When PtRh3Mo4 in Fmm2 is calculated with SevenNet-l3i5 (machine-learned potential), the V/N is 15.1 A^3/atom.